formula, case, theory, remark, 1σ scatter in ΔEB(Zn 2p) over 6 sites where the atom is Zn [eV]
amorphous oxide with a metal composition of In:Ga:Zn = 1:4:1, metal with a share of the trapped electrons at interstitial H (charge -1; with two electrons trapped on metals), HSE06 ΔSCF on r2SCAN geometries, not checked against measurements; a learned potential made the glass; some sites may ionize in a larger cell; some sites include a lasting rearrangement of the glass; most sites are probably less stable than at charge +1, 0.22